{"compound": "clean TiN(100) surface", "system": "surface Ti atom (bonded to 5 N, and to F of the adsorbate; level with the adsorbate-free surface's top heavy atom; one of 4 alike) beside the adsorbed product of the step WF6 → WF5* + F*, θ = 0.86 nm⁻²", "method": "PBEsol ΔSCF on r2SCAN+rVV10 geometries", "remark": "its lab check passed, but had no case like this; the program warned about the relaxation's electronic state; its calibration, in a metal, may not carry over; the product may have lower forms", "Ti 2p3/2 BE (vs. E_F, one-point calibration to experiment) [eV]": 454.90}
{"compound": "OH-terminated anatase TiO₂(001) (4.7 terminal OH nm⁻²)", "system": "surface Ti atom (bonded to 5 O, and to O of the adsorbate; 1.6 Å below the adsorbate-free surface's top heavy atom) beside the adsorbed product of the step O-Ti(C5Me5)(OMe)2* + H2O → O-Ti(C5Me5)(OH)(OMe)* + MeOH (earlier: Ti(C5Me5)(OMe)3 binds at O-H and loses OMe as MeOH), θ = 0.78 nm⁻²", "method": "r2SCAN ΔSCF on r2SCAN+rVV10 geometries", "remark": "its lab check passed, but had no case like this; the real surface's full reconstruction is left out; its calibration, in a metal, may not carry over; the product may have lower forms; less sure, as electrons probably drifted into a level that the hole pulls down; less sure for a transition metal in a compound", "Ti 2p3/2 core-level binding energy (CLBE, from the surface's pre-adsorption vacuum level, aligned to one measured peak) [eV]": 463.50}
{"compound": "clean (001) face of TiSi₂ in the C54 structure", "system": "surface Ti atom (bonded to 8 Si, and to Cl and Al of the adsorbate; 0.1 Å above the adsorbate-free surface's top heavy atom) beside reacted AlMeCl2 (inserted into a surface bond), θ = 0.64 nm⁻²", "method": "PBEsol ΔSCF on r2SCAN+rVV10 geometries", "remark": "its lab check passed, but had no case like this; the thin slab distorts; the surface is metastable, as it has a lower form; its calibration, in a metal, may not carry over; other products may be lower", "Ti 2p3/2 BE (vs. E_F, one-point calibration to experiment) [eV]": 454.10}